First-principles data

- Au₅Ag₂In₃ [#15], (001) surface, slab thickness = 5.2 Å: PBEsol WF 4.42 eV
- Ag₄SnSb [#123], (110) surface, slab thickness = 10.5 Å: vdW-DF-cx WF 4.51 eV
- MgRuNiGa [#216], (110) surface, slab thickness = 8.4 Å: HSE06 WF 4.13 eV
- TiVSn [#139], (001) surface, slab thickness = 14.3 Å: HSE12s WF 4.17 eV
- BaGa₃, (10-11)-oriented slab, around 7 angstroms thick, outermost gallium swapped out for aluminum: r2SCAN WF 3.58 eV
- Ta₂BSe₂ [#166], atomically thin sheet, layer count 3: LDA WF 5.42 eV
- K₂AlF₆, (10-10)-oriented slab, thickness ≈ 10 Å, indices referred to the ordered cell, Na substituted for the outermost K: HSE12 WF 9.89 eV
- Nb₄WGe₃ [#140], (100) surface, slab thickness = 10.0 Å: PBEsol WF 4.29 eV